First-principles data

orthorhombic TiSi [Pnma], interstitial argon diffusion, slowest axis ∥ [001]; r2SCAN+rVV10 + harmonic transition-state theory on rescaled r2SCAN geometries and vibrations (remark: not checked against measurements; the small cell strains the interstitial, raising its energy; the small cell strains the saddle, raising its energy; the barrier for three-dimensional diffusion is at rougher settings; one hop wasn't confirmed by a DFT saddle, so a barrier may be higher; most of the impurity would be trapped at vacancies, so a measured diffusivity would be lower); log10 of the diffusivity in m²/s (100 °C): -34.5; log10 of the diffusivity in m²/s (400 °C): -22.1; log10 of the diffusivity in m²/s (800 °C): -16.3; activation energy of diffusion (Arrhenius slope at 400 °C): 2.06 eV; log10 of the diffusion prefactor D0 in m²/s (400 °C): -6.6
diamond cubic Si [Fd$\bar{3}$m], fluorine–tin complex (F$_\text{i}$–Sn$_\text{Si}$), spin-polarized, total moment 1 μB at charge state 0 and 0 μB at charge state -1, not the lowest-energy structure but a metastable one at charge state 0; hybrid DFT (HSE06) (remark: one charge is never the lowest (negative U); such values missed their lab check); relaxation energy (charge 0, from the geometry of charge -1): 0.16 eV; Huang Rhys factor (charge 0, from the geometry of charge -1): 6.6; effective phonon energy (charge 0, along the 0/-1 configuration coordinate): 25 meV; relaxation energy (charge -1, from the geometry of charge 0): 0.19 eV; Huang Rhys factor (charge -1, from the geometry of charge 0): 7.3; effective phonon energy (charge -1, along the 0/-1 configuration coordinate): 26 meV
an O vacancy with 2 N in place of 2 O beside it near the interface of amorphous HfO2 on amorphous SiO2, 0.3 Å into the amorphous HfO2 from interface 1; TASK (remark: one site in one model; a metastable level in HSE06; involves a charge at which two N have bonded as N2 or its anion; the defect moves or rebonds away from this site; a nearby site is lower; a lower state of another sort isn't counted; includes a wider rearrangement of the stack; an unsure charge correction; the same calculation in HSE06 missed its lab check); transition level above valence band of amorphous HfO2 (+4/+3): 3.99 eV
Al(CH$_3$)$_2$Cl adsorbed on Al-terminated Al$_3$Ti(110) precovered with 6.4 I per nm², 1.4 nm² of surface per periodic cell; rev-vdW-DF2 (remark: the surface itself rearranges; the layer rearranges into a lower form than its reference; an adsorbed state may be short-lived); net Bader charge on the adsorbate: -0.08 e; work function change on adsorption: -0.17 eV; highest harmonic wavenumber of the adsorbate: 3022 cm-1
amorphous In-Ga-Zn oxide (In:Ga:Zn = 2:1:3), H atom (of a hydroxyl; nearest O at 0.971 and 2.17 Å; its O has Zn at 1.94 Å (which has 4 O), Zn at 2.08 Å (4 O)) at an O vacancy holding two H (charge +2; as one H on metal and a hydroxyl; the missing O was bonded to 4 In; nearest metals In at 2.2 Å, In at 2.2 Å, In at 2.5 Å, Zn at 3.0 Å and In at 3.1 Å); LAK on r2SCAN geometries (remark: such values missed their lab check, which had only other elements; a learned potential made the glass; includes a lasting rearrangement of the glass); quadrupole coupling C_Q of ²H: 0.282 MHz; field-gradient asymmetry η: 0.04
hexagonal Ge$_3$N$_4$ [P6$_3$/m], β-Si$_3$N$_4$ structure, (0001)[$\bar{1}$2$\bar{1}$0] shear, other stress components relaxed; DFT-PBEsol (remark: the same calculation in r2SCAN missed its lab check); ideal shear strength (first peak of the true stress): 12.8 GPa
SiH$_2$I$_2$* ⟶ SiH$_2$I* + I* on a 5.9 nm⁻² I-precovered, Si-terminated Mo$_3$Si(110) surface, 1.35 nm² of surface per periodic cell; rev-vdW-DF2 (remark: this method missed its lab check on clean surfaces' barriers; only an estimate, as no saddle converged); activation barrier from the adsorbed reactant: 1.67 eV; reverse activation barrier from the separately adsorbed products: 0.50 eV
pristine (110) surface of rutile SnO$_2$, ordered monolayer of the phosphonic acid C7H9O3P (R-PO(OH)2 → RPO3H* + H*, R = benzyl, H* on a surface anion), molecular coverage 3.11 nm⁻², 2 per periodic cell; r2SCAN+rVV10 on rev-vdW-DF2 geometries (remark: this kind of calculation missed its lab check; sensitive to the slab's thickness; such changes were mostly too negative; a proton has passed between the heads, so the equation gives their average form); change in work function on coating (the step in the vacuum level, with no band bending): -1.58 eV
the aqueous cleavage of the Si-Si bond of SiH(OH)2-SiH3 (a cluster model of silicon) by water (helped by NH3), 3 further explicit waters, etchant at 1 mol/L, associative path; r2SCAN-D4/SMD//B3LYP-D4 (remark: this method missed its lab check); Gibbs energy barrier at 25 °C (largest rise from the reactants or any minimum reached first): 45.2 kJ/mol; log10 of the Eyring rate per bond in s⁻¹ (25 °C, 1 mol/L of etchant): 4.9
α-cristobalite SiO$_2$(101) surface with 4.9 single silanol groups per nm², band of the O-H stretch of weakly hydrogen-bonded OH bonded to Si (the lower in wavenumber of 2 such; one mode per cell) at the reacting site after the step O-Hf(C5H5)(OH)2* + H2O → O-Hf(OH)3* + CpH (earlier: HfCp(NMe2)3 binds at O-H and loses NMe2 as HNMe2, then H2O replaces the grafted group's NMe2 with OH, releasing HNMe2 (twice)), cell covering 1.6 square nanometres; DFT-PBEsol (remark: the product may have lower forms); mean length of the stretching bonds: 0.983 Å
H$_3$PO$_4$-induced splitting of In(OH)F(H$_2$O)-NHIn(OH)$_2$(H$_2$O) (InN model cluster) at its In–N bond under aqueous conditions, 1 M etchant, 3 more waters treated explicitly, bond from the metal to the incoming group forms first; r2SCAN-D4/SMD//B3LYP-D4 (remark: this method missed its lab check; the change with temperature is unreliable; the metal has fewer neighbors than in many solids, so may react far more easily than its film; the metal may hold too few waters; ωB97M-V's barriers on metals are below measured ones; forms with a further bridge, which can be much lower, were left out); log10 of the Eyring rate per bond in s⁻¹ (80 °C, 1 mol/L of etchant): 1.7; log10 of the Eyring rate per bond in s⁻¹ (160 °C, 1 mol/L of etchant): 3.6
cubic Mg$_3$CdTe$_4$ [P$\bar{4}$3m], platinum atom occupying a cadmium lattice site (Pt$_\text{Cd}$), ordered alloy; r2SCAN+rVV10 with HSE06 band edges; zero phonon line (hole capture at charge -1): 1.67 eV; relaxation energy (hole capture at charge -1): 0.28 eV; mean phonon energy (hole capture at charge -1): 21 meV; lower bound on the Huang Rhys factor (hole capture at charge -1): 13.6; classical barrier to nonradiative capture (hole capture at charge -1): 1.71 eV; emission width at 300 K (hole capture at charge -1): 0.29 eV
β-Si$_3$N$_4$ (0001) surface with NH$_2$ and NH densities of 6.0 and 6.0 nm⁻², respectively, reaction N-SiHCl2* + NH2 → N-SiHCl(NH2)* + Cl (ligand's substitution by a radical; following N-H* + SiHCl3 → N-SiHCl2* + HCl; the grafted Si is bonded to one NH of the surface), cell cross-section 1.50 nm² parallel to the surface; r2SCAN+rVV10; length of the new Si-N bond in the product: 1.71 Å
diffusion of the interstitial O along the coincidence interface of Al3Sc(111) with Ti(0001), near-coincidence match 1:4, rotated through 0°, Ti layer strained in plane by -1.6% and -1.6%; DFT-PBEsol (remark: the same calculation in r2SCAN missed its lab check; an idealized interface; the defect probably lies lower away from the interface); migration barrier (along [10-1]): 1.03 eV; migration barrier (along [-12-1]): 1.03 eV; migration barrier in the easiest direction minus the bulk's: 0.61 eV; migration barrier in the easiest direction minus the bulk's, plus the segregation energy: -1.02 eV
amorphous oxide with a metal composition of In:Ga:Zn = 3:2:1, O atom (bonded to 3 In and 1 Ga; 2.79 Å from the defect) at an O vacancy holding two H (charge +2; as one H on metal and a hydroxyl; the missing O was bonded to 2 In and 1 Ga; nearest metals In at 2.0 Å, In at 2.1 Å, Ga at 2.8 Å, Ga at 3.0 Å and Ga at 3.4 Å); DFT (r2SCAN) (remark: not checked against measurements; a learned potential made the glass; without the cell's charged background, about 0.2 eV higher per unit of positive charge; with the core hole its sign may differ); initial-state O 1s binding-energy shift (relative to its element's mean in the defect-free film): 0.25 eV; initial-state O 1s binding-energy shift (relative to the same atom without the defect): 0.12 eV
Al2O3 on Si(001), O atom (bonded to 2 Si at 1.65 to 1.67 Å with an angle of 146°; 2.0 Å from the defect's centre; 0.1 Å into the Si from the interface) at a Si dangling bond (backed by two Si and one O) with added F (charge 0; 0.2 Å into the Si from the interface) in a stack; HSE06 ΔSCF (remark: atoms' shifts narrowly missed their lab check; one small model of the interface; includes this model's interface dipole); core-level O 1s binding-energy shift (relative to the mean line inside the amorphous Al2O3 without the defect): -0.22 eV
O-vacancy defect near the interface between SiO$_2$ and Si(110), 5.0 Å into the amorphous SiO2 from interface 1, total charge 0, reaction: Si-Si + H2 → Si-H + H-Si; HISS (remark: one path at one site in one model; not checked against measurements); energy of the initial state relative to the neutral site alone and H2 in the gas: 0.12 eV; energy of the transition state relative to the neutral site alone and H2 in the gas: 2.30 eV; energy of the final state relative to the neutral site alone and H2 in the gas: -0.61 eV
near-interface Ge dangling bond backed by three Ge, GeO$_2$ on Ge(001), 0.9 Å into the Ge from interface 1, total charge 0, reaction: Ge-Cl + H2O → Ge-OH + HCl; r2SCAN+rVV10 (remark: one path at one site in one model; the products have a lower arrangement; not checked against measurements); energy of the final state relative to the neutral passivated site alone and H2O in the gas: 0.28 eV
surface reaction SiCl$_2$F$_2$_ads → SiClF$_2$_ads + Cl_ads on CoSi$_2$(110), Co/Si termination; harmonic transition-state theory on optB88-vdW//rev-vdW-DF2 (remark: the same calculation in rev-vdW-DF2 missed its lab check on barriers); log10 of the forward rate constant in s⁻¹ (200 °C): 5.5; log10 of the forward rate constant in s⁻¹ (300 °C): 6.6; log10 of the forward rate constant in s⁻¹ (400 °C): 7.4; log10 of the backward rate constant in s⁻¹ (300 °C, per site at unit coverages): 0.4; log10 of the reaction probability per collision from the gas (300 °C): -5.9
Co_Al at the Σ3 (112)[1$\bar{1}$0] STGB in CsCl-type IrAl, replacing Al at the most compressed boundary site, coverage of one solute atom per 0.88 nm²; DFT (r2SCAN) (remark: not checked against measurements); segregation energy from a substitutional site in bulk IrAl (negative if bound): 0.25 eV
otherwise adsorbate-free InAs(110) surface, reaction AsH3(g) + CH3* → AsH2* + CH4(g) (exchange with a surface group; the molecule's H atom bonds to the surface group's C atom, and the rest of the molecule stays on the surface) at a surface In atom, As-H at a neighbouring site, 1.57 nm² periodic surface cell; rev-vdW-DF2//r2SCAN+rVV10 (remark: not checked against measurements); activation barrier (from the adsorbed state): 0.89 eV; transition-state energy (relative to the separated reactants): 0.40 eV; reverse barrier (from the adsorbed products): 1.69 eV
amorphous In-Ga-Zn oxide (In:Ga:Zn = 2:3:1), O atom (bonded to 2 In and 1 Ga at 1.84 to 2.16 Å), defect-free, quenched sample 8; r2SCAN with semicore states (remark: such values missed their lab check; a learned potential made the glass); quadrupole coupling C_Q of ¹⁷O: 4.56 MHz
In-Zn-O in the amorphous phase (In:Zn at. ratio 2:1), O atom (neighbours Zn at 1.95 Å (which has 4 O), Zn at 1.99 Å (4 O), In at 2.14 Å (5 O), In at 2.52 Å (6 O); 3.9 Å from the defect) at an O vacancy (charge +2; the missing O was bonded to 4 In; nearest metals In at 2.3 Å, In at 2.4 Å, In at 2.5 Å, In at 2.8 Å and Zn at 3.4 Å); LAK with a full core hole on r2SCAN geometries (remark: such values missed their lab check; a learned potential made the glass); shift of the onset of the O K-edge absorption (relative to the same atom without the defect): 0.09 eV; shift of the centroid of the O K-edge absorption (relative to the same atom without the defect): -0.02 eV
Si2N2O [Cmc21], Bi on Si's site, net spin 1 μB at charge 0 and 0 μB at charge -1; HSE06 + one-dimensional multiphonon theory (remark: other routes probably dominate; depends on where the coupling is taken; such values missed their lab check badly, and real capture can be far faster); direct multiphonon capture cross-section at 300 K (hole capture at charge -1): 3.1e-17 cm²; direct multiphonon capture cross-section at 150 K (hole capture at charge -1): 2.3e-17 cm²; direct multiphonon capture cross-section at 450 K (hole capture at charge -1): 5.7e-17 cm²; direct multiphonon capture coefficient at 300 K (hole capture at charge -1): 2.4e-10 cm³/s; activation energy of the capture cross-section near 300 K (hole capture at charge -1): 0.03 eV
monoclinic Ga$_2$O$_3$, strontium atom occupying a gallium lattice site (Sr$_\text{Ga}$), charge 0, spin 1/2, on the Ga site with 6 O at a mean 2.00 Å, about C1 symmetry, nucleus: Ga with 6 O at 1.93 to 2.06 Å, 4.1 Å from the atom with the most spin; DD-PBE0 on HSE06 geometries (remark: a lower, rearranged state exists; the isotropic part lacks core polarization); isotropic ⁶⁹Ga hyperfine coupling a: -28.0 MHz; axial ⁶⁹Ga hyperfine coupling b (A∥ = a + 2b): 1.98 MHz
In-Ga-O in the amorphous phase (In:Ga at. ratio 3:1), O atom (bonded to 3 In at 2.12 to 2.19 Å), quenched structure 5, no defects; r2SCAN with semicore states (remark: such values missed their lab check; a learned potential made the glass); quadrupole coupling C_Q of ¹⁷O: 3.04 MHz
reaction Hdmap* → dmap* + H* on Al-terminated NiAl(100), Hdmap: 1-dimethylamino-2-propanol, dmap: 1-dimethylamino-2-propoxide; rev-vdW-DF2; O-H distance in the transition state (breaking bond): 1.21 Å; magnitude of the transition state's imaginary frequency (rigid slab): 1228 cm-1; net Bader charge on the adsorbate in the transition state: -0.83 e; zero-point correction to the forward barrier: -0.17 eV
zinc-blende SiGe, cadmium atom occupying a silicon lattice site (Cd$_\text{Si}$), an ordered alloy, charge 0, spin 1, about C3v symmetry, nucleus: Si with 4 Ge at 2.36 to 2.41 Å, 2.36 Å from the atom with the most spin, mean of 3 alike; hybrid DFT (HSE06) (remark: the ground state is unsure; probably depends on the cell's size; the isotropic part lacks core polarization); principal ²⁹Si hyperfine value (smallest in size): 2.56 MHz; principal ²⁹Si hyperfine value (middle in size): 4.17 MHz; principal ²⁹Si hyperfine value (largest in size): 5.14 MHz
amorphous In-Ga oxide (In:Ga = 2:1), Ga atom (neighbours O at 1.82, 1.83, 1.83 and 1.94 Å; nearest metal Ga at 3.00 Å; 3.17 Å from the defect) at interstitial H (charge +1; as a hydroxyl; nearest metals In at 2.5 Å, In at 2.6 Å, In at 2.7 Å, In at 2.7 Å and Ga at 3.2 Å); r2SCAN ΔSCF (remark: not checked against measurements; a learned potential made the glass; without the cell's charged background, about 0.2 eV higher per unit of positive charge); core-level Ga 2p binding-energy shift (relative to its element's mean in the defect-free film): 0.35 eV
aqueous cleavage of the Si-H bond of SiH2(NH2)-H (a cluster model of hydrogen-rich nitride or polysilazane) by HF, 3 extra explicit H2O, [etchant] = 1 M, associative pathway; ωB97M-V/C-PCM//B3LYP-D4 (remark: this method missed its lab check; probably overstates the barrier, as another protonated group would leave first); Gibbs energy barrier at 25 °C (largest rise from the reactants or any minimum reached first): 108.8 kJ/mol; log10 of the Eyring rate per bond in s⁻¹ (25 °C, 1 mol/L of etchant): -6.3
diamond-cubic Ge [Fd-3m], W on Ge's site, at the measured lattice, charge -1, spin 1/2, about D2d symmetry, nucleus: Ge with 4 Ge at 2.45 Å, 6.18 Å from the atom with the most spin, mean of 8 alike; r2SCAN on HSE06 geometries (remark: the isotropic part lacks core polarization); isotropic ⁷³Ge hyperfine coupling a: 0.49 MHz; axial ⁷³Ge hyperfine coupling b (A∥ = a + 2b): 0.07 MHz
hexagonal SiC [P6$_3$mc], (10$\bar{1}$4) slab, 4H polytype, 16.5 Å slab, relaxed in the 1×1 cell, cut between atomic planes 0.16 Å apart, with Si outermost on one side and C on the other, on the side cut with Si outermost, for the outermost Si atom; DFT (r2SCAN) (remark: may depend on the slab's thickness); outward displacement from the bulk site: -0.04 Å; lateral displacement from the bulk site: 0.62 Å; Bader charge: 1.36 e; shortest Si-C distance: 1.912 Å; atomic magnetic moment: 0.26 μB